DFT results

[MACE-MPA-0 (machine-learned potential)] alpha-NiS (P63/mmc), +1.2% biaxial strain in the (0001) plane: lowest ω_opt(Γ) (< 0 if imaginary) = 57.19 cm⁻¹